Computed values

## cyclo[C(CH3)(NCH3)N(CH3)SiH]* → cyclo[C(CH3)(NCH3)N(CH3)Si]* + H* on Ni(111)
harmonic transition-state theory on rev-vdW-DF2 results
remark: this method missed its lab check on barriers; a bond is so stretched that an adsorbate may be little more than its pieces; no saddle was found on the path
log10 of the reverse rate constant in s⁻¹ at 300 °C, per site at unit coverages: 8.4

## SiH4* → SiH3* + H* on Ru(10-15) precovered with 8.9 O/nm², 1.35 nm² surface supercell
harmonic transition-state theory on r²SCAN+rVV10//rev-vdW-DF2 results
remark: the same calculation in rev-vdW-DF2 missed its lab check on clean surfaces' barriers; the layer rearranges into a higher form than its reference, and a lower one may exist; the search may have missed a lower arrangement of the layer; the saddle is mainly another motion than the bond's breaking
log10 of the reverse rate constant in s⁻¹ at 300 °C, per site at unit coverages: 2.0
base-10 logarithm of the reaction probability per incident gas molecule at 300 °C, if not blocked by the layer: 0.0

## the reaction H2* → 2 H* on Si-terminated tetragonal WSi2(112) precovered with 9.6 H per nm², 1.24 nm² cell
harmonic transition-state theory on RPBE//rev-vdW-DF2 results
remark: the layer rearranges into a higher form than its reference, and a lower one may exist
log10 of the reverse rate constant in s⁻¹ at 300 °C, per site at unit coverages: 2.8

## surface reaction CH3CH2OH_ads → CH3CHOH_ads + H_ads on Ir(111) with 2.9 × 10¹⁴ cm⁻² of preadsorbed CH2CHCH2, 1.03 nm² surface supercell
harmonic transition-state theory on RPBE//rev-vdW-DF2 results
log10 of the reverse rate constant in s⁻¹ at 300 °C, per site at unit coverages: 6.6

## reaction SiI* + H* → HI* + Si* on Si-terminated TaSi2(10-12) precovered with 7.9 Si per nm², 1.53 nm² surface supercell
harmonic transition-state theory on RPBE//rev-vdW-DF2 results
log10 of the reverse rate constant in s⁻¹ at 300 °C, per site at unit coverages: 10.9

## BH2F(ads) → BH2(ads) + F(ads) on the Pt(111) surface
harmonic transition-state theory on optB88-vdW//rev-vdW-DF2 results
remark: the same calculation in rev-vdW-DF2 missed its lab check on barriers; only an estimate, as no saddle converged; a reactant or product has no intact minimum
log10 of the reverse rate constant in s⁻¹ at 300 °C, per site at unit coverages: 13.1

## SiH4* ⟶ SiH3* + H* on a 15.8 nm⁻² Si-precovered, Si-terminated PtSi(011) surface (b < a < c), 1.58 nm² surface supercell
harmonic transition-state theory on optB88-vdW//rev-vdW-DF2 results
remark: the same calculation in rev-vdW-DF2 missed its lab check on clean surfaces' barriers; the surface itself rearranges; the layer rearranges into a lower form than its reference; an adsorbed state may be short-lived; the search may have missed a lower arrangement of the layer
log10 of the reverse rate constant in s⁻¹ at 300 °C, per site at unit coverages: -5.0

## reaction TiCpCl3* + SiH3* → TiCpCl2* + SiH3Cl* on Si-terminated C49-TiSi2(021) (axes a < c < b)
harmonic transition-state theory on r²SCAN+rVV10//rev-vdW-DF2 results
remark: the same calculation in rev-vdW-DF2 missed its lab check on barriers; the surface itself rearranges; only an estimate, as no saddle converged
log10 of the reverse rate constant in s⁻¹ at 300 °C, per site at unit coverages: -2.5

## step N2H4* + I* → NH2NH* + HI* on Mo(110) with a preadsorbed I coverage of 5.3 nm⁻², 1.12 nm² surface supercell
harmonic transition-state theory on RPBE//rev-vdW-DF2 results
remark: the barrier may be too high, as the path starts above the reactants' lowest state
log10 of the reverse rate constant in s⁻¹ at 300 °C, per site at unit coverages: 8.5

## SiHI2* → SiI2* + H* on Si-terminated Mo3Si(110) with 11.8 Si/nm² preadsorbed, 1.35 nm² surface supercell
harmonic transition-state theory on rev-vdW-DF2 results
remark: this method missed its lab check on clean surfaces' barriers; the surface itself rearranges; an adsorbed state may be short-lived
log10 of the reverse rate constant in s⁻¹ at 300 °C, per site at unit coverages: 4.4

## the reaction SiH2I2* → SiH2I* + I* on Ni/Si-terminated NiSi(111) precovered with 2.6 PF3 per nm², 1.16 nm² cell
harmonic transition-state theory on rev-vdW-DF2 results
remark: this method missed its lab check on clean surfaces' barriers; the layer rearranges into a higher form than its reference, and a lower one may exist
log10 of the reverse rate constant in s⁻¹ at 300 °C, per site at unit coverages: -4.5

## elementary step Ti(N(CH3)2)2(NH3)Cl2(ads) → Ti(N(CH3)2)2(NH3)Cl(ads) + Cl(ads) on N/Ti-terminated TiN(100)
harmonic transition-state theory on optB88-vdW//rev-vdW-DF2 results
remark: the same calculation in rev-vdW-DF2 missed its lab check on barriers; a lower minimum than the products' lies just after the saddle
log10 of the reverse rate constant in s⁻¹ at 300 °C, per site at unit coverages: 11.1

## dissociation SiH2I2* → SiHI2* + H* on the mixed Ru/Si-terminated RuSi(110) surface (CsCl structure) precovered with 3.1 PF3 per nm², 0.97 nm² surface supercell
harmonic transition-state theory on rev-vdW-DF2 results
remark: this method missed its lab check on clean surfaces' barriers
log10 of the reverse rate constant in s⁻¹ at 300 °C, per site at unit coverages: 4.9
base-10 logarithm of the reaction probability per incident gas molecule at 300 °C, if not blocked by the layer: 0.0

## surface reaction Co(CH2CHCH2)(CO)3_ads → Co(CH2CHCH2)(CO)2_ads + CO_ads at the Co/Si-terminated (110) surface of CoSi2
harmonic transition-state theory on optB88-vdW//rev-vdW-DF2 results
remark: the same calculation in rev-vdW-DF2 missed its lab check on barriers; DFT didn't follow the whole path
log10 of the reverse rate constant in s⁻¹ at 300 °C, per site at unit coverages: -10.2
log10 of the probability of reaction per surface impingement from the gas at 300 °C: -1.3

## SiH3Cl* → SiH2Cl* + H* on Co/Si-terminated CoSi(100) with 3.2 Me-amd per nm², 1.56 nm² cell, Me-amd: N,N'-dimethylacetamidinate
harmonic transition-state theory on optB88-vdW//rev-vdW-DF2 results
remark: the same calculation in rev-vdW-DF2 missed its lab check on clean surfaces' barriers; the layer rearranges into a lower form than its reference; the layer has a lower arrangement that the search missed; the surface itself rearranges; the layer rearranges into a higher form than its reference, and a lower one may exist
log10 of the reverse rate constant in s⁻¹ at 300 °C, per site at unit coverages: 6.9

## CH3CH(CH3)CH3* → CH3CH(CH2)CH3* + H* on the Al-terminated Ni2Al3(10-11) surface
harmonic transition-state theory on RPBE//rev-vdW-DF2 results
log10 of the reverse rate constant in s⁻¹ at 300 °C, per site at unit coverages: 0.1
log10 of the probability of reaction per surface impingement from the gas at 300 °C: -14.7